Computed values

r2SCAN+rVV10 run on KInSe2 (I4/mcm) finished: elastic shear modulus = 17 GPa, E = 42 GPa
r2SCAN+rVV10 run on ZrZnBi2 (P2/m) finished: density = 9.97 g/cc, ΔE vs. competing phases = 48 meV/atom, E_coh = 3.45 eV/atom, DOS(E_F) = 0.24 per eV per atom
r2SCAN run on hexagonal Al3NiNb2 (P6_3/mmc) finished: E_f = -0.58 eV/atom
r2SCAN run on orthorhombic VHfAlO6 (Pna2_1), spin polarisation off finished: E_f = -3.13 eV/atom
PBEsol against the same structure run on AlB2-type Ni2Th, compare: structure finished: PBEsol energy above the lower-energy polymorph reported for this attempt = 41 meV/atom
r2SCAN+rVV10 run on rhombohedral SnSrN2 (R-3m) finished: E_f = -0.51 eV/atom
r2SCAN+U run on tetragonal Fe2CuO2F4 (P4_2nm) finished: elastic shear modulus = 41 GPa, E = 111 GPa
r2SCAN+DMFT at 600 K with a fixed double counting, paramagnetic run on cubic AuPd6Fe (Fm-3m), double counting: fixed, bands: r2scan, kelvin: 600 finished: DMFT spectral gap in the paramagnetic state = 0.0 eV, maximum persistent local moment μ_loc (one Cartesian component, paramagnetic DMFT) = 3.23 Bohr magnetons, largest instantaneous local magnetic moment along one axis from DMFT = 3.32 Bohr magnetons
r2SCAN+DMFT on the frontier bands at 600 K, paramagnetic run on monoclinic NbK2Se3 (C2/m), bands: r2scan, kelvin: 600 finished: persistent local magnetic moment along one axis in the paramagnetic state (frontier-band DMFT) = 1 Bohr magnetons
r2SCAN+rVV10 run on triclinic Sc2Ni2Te5 (P-1) finished: average volume per atom = 26.1 A^3/atom
r2SCAN+U run on Fe2O3 (R-3) finished: density = 4.98 g/cc, ΔE vs. competing phases = 85 meV/atom; vs observed: Fe2O3 (R-3c): density = 5.1 g/cm³ (293 K)
r2SCAN run on CaMgMo2N4 (P-3m1) finished: magnetization M = 0.00 Bohr magnetons per atom
r2SCAN run on CuPtSc2O6 (C2/m) finished: magnetization M = 0.00 Bohr magnetons per atom
r2SCAN run on tetragonal MnHgS2 (I-42d) finished: average volume per atom = 23.5 A^3/atom
DD-r2SCANH run on β-B2O3 (Cmc21) finished: computed band gap = 12.95 eV; vs observed: B2O3 (amorphous): optical gap = 7.2 eV (UV absorption edge)
r2SCAN run on orthorhombic MnPr2TlTe5 (Pbam) (remark: 4f moments left out; the magnetic order is undecided) finished: maximum local moment m_max = 4.02 Bohr magnetons, saturation magnetization = 0.15 T, magnitude of the spin polarisation of the Fermi-level density of states = 100 %, energy gain of the FM state over the most stable alternative spin configuration = 2 meV per magnetic atom